First-principles data

- rock-salt CdS [Fm-3m, No. 225]: PBE+D3(BJ) total energy per atom referenced to the zinc-blende (B3) structure 53.13 meV/atom